Calculated properties

## Zn$_{2}$RuY(100) slab (I4/mmm), film thickness 8.0 Å
LDA results
remark: doubtful: it includes the strain energy of another functional's geometry
surface energy: 1.63 J m-2

## Sn$_{3}$Y$_{2}$La$_{3}$ (P6$_{3}$/mcm)
HISS results
electronic DOS in a window of about ±0.4 eV centered on the Fermi energy: 0.640 states/eV per atom

## Tl$_{13}$Na$_{3}$K$_{8}$ (R$\bar{3}$m), neutral potassium self-interstitial, 24-atom supercell, referenced to the pure elements
PET-OMAD-S (machine-learned potential) results
formation energy E$_{f}$: 0.92 eV

## AlInAs$_{2}$(11$\bar{2}$0) slab (P3m1), film thickness 4.1 Å
HLE16 results
IP: 6.67 eV

## BiAu$_{2}$BaSb (P4/nmm)
LDA results
formation enthalpy: -0.57 eV atom⁻¹

## Pd$_{9}$ZrLa$_{2}$ (P4/mmm), neutral palladium self-interstitial, 24-atom supercell, referenced to the pure elements
PBEsol results
formation energy E$_{f}$: 2.30 eV

## Ga$_{2}$MgTe$_{4}$ (R$\bar{3}$m)
HSE06+D3(BJ) results
calculated largest energy gap near the Fermi level: 0.668 eV
calculated ε(lowest unoccupied) − ε(highest occupied): 0.668 eV

## CdMgSSe (Pm), neutral cadmium vacancy (next to 1 S and 3 Se), 32-atom supercell, referenced to the pure elements
PBEsol results
formation energy E$_{f}$: 3.50 eV

## InZnAgSe$_{3}$(010) slab (Cm), film thickness 8.3 Å
HSE06 results
conduction band minimum below the vacuum level: 4.04 eV

## CaHfGeO5 (C2/c), Cl substituting for O (site 1 of 3), 1 in 20
r²SCAN results
lattice parameter along the a axis: 6.729 Å
unit-cell parameter b: 9.225 Å
c-axis length: 7.906 Å
avg. dopant–NN distance (3 neighbors): 2.608 Å
relative change in volume per atom: 5.153 %

## ZnMgTe$_{2}$, (110) film, about 11 Å thick, with sulfur in place of the outermost tellurium
HISS results
IP: 6.20 eV

## ScYSb$_{2}$ (P$\bar{3}$m1), neutral antimony self-interstitial, 36-atom supercell, referenced to the pure elements
mBEEF results
remark: doubtful: it includes the strain energy of another functional's geometry
formation energy E$_{f}$: 2.20 eV

## Bi$_{2}$In$_{2}$Ba$_{2}$P(010) slab (C2/m), film thickness 6.5 Å
HISS results
remark: doubtful: it includes the strain energy of another functional's geometry
surface energy: 0.57 J m-2

## BaNa$_{2}$SiSe$_{4}$(100) slab (I$\bar{4}$2m), film thickness 3.7 Å
HSE06 results
mean distance to the closest neighbouring atom: 2.532 Å
height difference between the highest and lowest nuclei in the film: 2.587 Å
minimum nearest-neighbour distance: 2.300 Å

## TiHf$_{3}$S$_{2}$Se$_{6}$ (C2/m), neutral sulfur vacancy, 36-atom supercell, referenced to the pure elements
PET-OMat-S+D3(BJ) (machine-learned potential) results
formation energy E$_{f}$: 3.26 eV

## Al$_{3}$In$_{5}$Sb$_{8}$ (Cm), neutral indium vacancy (site 1 of 5), 48-atom supercell, referenced to the pure elements
r²SCAN results
formation energy E$_{f}$: 2.64 eV

## CrZnScO$_{4}$ (Imma), neutral zinc antisite on the scandium site, cell size N$_{atoms}$ = 28
HSE06 results
calculated largest energy gap near the Fermi level: 3.050 eV
calculated ε(lowest unoccupied) − ε(highest occupied): 0.000 eV
net spin magnetisation per cell: 1 Bohr magnetons
largest local spin magnetic moment μ$_{spin}$: 2.569 Bohr magnetons

## SrBa, (001) film, about 10 Å thick, with lanthanum in place of the outermost strontium
PBEsol results
mean distance to the closest neighbouring atom: 3.983 Å
out-of-plane distance between the outermost atoms: 7.331 Å
d$_{NN}$ between a substituted site and the rest of the film: 3.897 Å

## ZnCu$_{6}$Au$_{5}$(001) slab (Immm), film thickness 17.7 Å
r²SCAN results
work function: 4.75 eV

## Pd$_{26}$ZnTa$_{9}$ (I4/mmm)
r²SCAN-L results
electronic DOS in a window of about ±0.4 eV centered on the Fermi energy: 0.415 states/eV per atom

## LiCN4H2O, B substituting for C in a sheet, 1 in 4
r²SCAN results
conduction band minimum below the vacuum level: 4.29 eV

## Pb$_{3}$SrTe$_{4}$ (Cmmm)
r²SCAN results
lattice parameter along the a axis: 9.320 Å
unit-cell parameter b: 13.18 Å
c-axis length: 4.653 Å

## Ga$_{4}$Au$_{6}$Sr (P$\bar{6}$m2), neutral gold vacancy (4-fold site), 33-atom supercell, referenced to the pure elements
PET-OMat-S (machine-learned potential) results
formation energy E$_{f}$: 0.66 eV

## Bi$_{3}$Te$_{2}$Se$_{2}$(110) slab (C2/m), film thickness 12.5 Å
HSE06 results
remark: doubtful: it includes the strain energy of another functional's geometry
surface energy: 0.23 J m-2

## BiLa$_{2}$O$_{2}$ (I4/mmm), substitutional palladium impurity at the bismuth site, site fraction 1/5
r²SCAN+D3(BJ)+SOC results
electronic DOS in a window of about ±0.4 eV centered on the Fermi energy: 0.194 states/eV per atom

## Rb4AuICl2 (P2/m), O substituting for Cl (site 2 of 2), 1 in 8
HSE06 results
remark: doubtful
substitution energy E$_{sub}$: 3.12 eV

## GaAl4As2Sb3 (R3m), Zn substituting for Ga, 25% Zn
EV93 results
remark: doubtful: the moment doesn't fit the electron count, so bands are partly filled on this k-mesh
net spin magnetisation per cell: 0.566 Bohr magnetons
largest local spin magnetic moment μ$_{spin}$: 0.051 Bohr magnetons

## Ca2LaInSe4 (P2/m)
PBEsol results
formation enthalpy: -1.62 eV atom⁻¹

## alpha-PbO2-type stannic oxide (Pbcn), substitutional arsenic impurity at the oxygen site, site fraction 1/16
LDA results
remark: doubtful: it includes the strain energy of another functional's geometry
substitution energy E$_{sub}$: 6.98 eV

## CaMnRhP2 (I-4m2), neutral O interstitial, 25-atom cell, from the pure elements
BLYP results
remark: doubtful: it includes the strain energy of another functional's geometry
formation energy E$_{f}$: -1.16 eV

## Co$_{8}$MoTaTi$_{2}$ (Pmm2), substitutional magnesium impurity at the titanium site (next to 12 Co, 2 Ta and 2 Ti), site fraction 1/4
PBEsol+DMFT results
largest lasting magnetic moment of any d shell in the paramagnetic regime: 0.413 Bohr magnetons
largest instantaneous d-shell magnetic moment: 1.824 Bohr magnetons

## AuNi$_{3}$O (Pm$\bar{3}$m), substitutional iron impurity at the gold site, site fraction 1/7
r²SCAN results
electronic DOS in a window of about ±0.4 eV centered on the Fermi energy: 0.853 states/eV per atom
spin polarization P close to the Fermi level: -19.23 %
net spin magnetisation per cell: 5.841 Bohr magnetons
largest local spin magnetic moment μ$_{spin}$: 3.421 Bohr magnetons